| Crystal | Space group | Functional | Remark | Magnetization M [μB/atom] |
|---|---|---|---|---|
| orthorhombic InBiBa2S5 | Cmc21, No. 36 | PBE | - | 0.00 |
| orthorhombic In3Mg5Tm | Amm2, No. 38 | r2SCAN | 4f moments left out | 0.00 |
| tetragonal InCo2Sc2 | P4/mbm, No. 127 | r2SCAN | - | 0.37 |
| triclinic RbSbSe2 | P-1, No. 2 | r2SCAN+rVV10 | - | 0.00 |
| monoclinic PtPoO4 | C2/m, No. 12 | r2SCAN+rVV10 | - | 0.00 |
| orthorhombic NiW3B3H | Cmcm, No. 63 | r2SCAN | - | 0.00 |
| LiNiMn2F7 | P-1 | HSE06 | - | 0.73 |
| tetragonal Ag2CsSb | I41/amd, No. 141 | r2SCAN | - | 0.00 |
| monoclinic U2CeO6 | C2/c, No. 15 | r2SCAN+U | - | 0.44 |
| tetragonal Ga2IrMg | P42/mnm, No. 136 | PBE | - | 0.00 |
| orthorhombic RhFeMgS4 | Imma, No. 74 | r2SCAN | - | 0.00 |
| BeI2 | I-42d | r2SCAN+rVV10 | - | 0.00 |
| LiBaSb | P63/mmc | HSE06 | - | 0.00 |
| monoclinic NaBC2O6 | C2, No. 5 | HSE06 | - | 0.00 |
| orthorhombic CoScP | Pnma, No. 62 | r2SCAN | - | 0.29 |
| rhombohedral SmPmN2 | R-3m, No. 166 | r2SCAN+rVV10 | 4f moments left out | 0.00 |